Computed values

Within rev-vdW-DF2, the adsorbate cyclo[C(CCH)CCHCHCH] on a NiAl(110) slab with Al and Ni both in the terminating layer is found to have a nearest-neighbour C_ads–Ni_surf distance of 1.95 Å, a nearest-neighbour C_ads–Al_surf distance of 2.01 Å and a largest C-C bond length inside the adsorbate of 1.49 Å.
cyclo-C(CH$_2$CH$_3$)CH$_2$CH$_2$CHCH_ads at the Ni(111) surface was studied in rev-vdW-DF2, where its nearest-neighbour C_ads–Ni_surf distance equals 1.97 Å and its largest C-C bond length inside the adsorbate equals 1.55 Å.
CH$_2$NC(CH$_3$)NCH$_2$ adsorption on Ni-terminated δ-Ni$_2$Si(100), axes ordered b < a < c was studied in rev-vdW-DF2, where its nearest-neighbour C_ads–Ni_surf distance equals 2.00 Å, its nearest-neighbour N_ads–Si_surf distance equals 1.84 Å, its nearest-neighbour N_ads–Ni_surf distance equals 1.95 Å, its maximum C-N bond length within the adsorbate equals 1.44 Å and its C–C bond length in the adsorbate equals 1.50 Å.